HfO8V3 (No. 21) by LAK (remark: doubtful: it includes the strain energy of another functional's geometry) -> E_f -2.94 eV per atom
Al3GaP2As2 (Fmm2) by PET-OMAD-S (machine-learned potential) -> E_f -0.46 eV per atom
K5AgS3 (P-62m) by DFT-PBEsol -> E_f -0.83 eV per atom
CuAl5 (Amm2) by MACE-MPA-0 (machine-learned potential) -> E_f 0.00 eV per atom